{"compound": "ZrRuRhIn", "space_group": "F-43m", "method": "r2SCAN meta-GGA", "electrons per atom (filled shells, In 5s)": 1.1, "band centre from the Fermi level (filled shells, In 5s) [eV]": -6.75, "electrons per atom (filled shells, In 5p)": 2.2, "band centre from the Fermi level (filled shells, In 5p) [eV]": -3.51}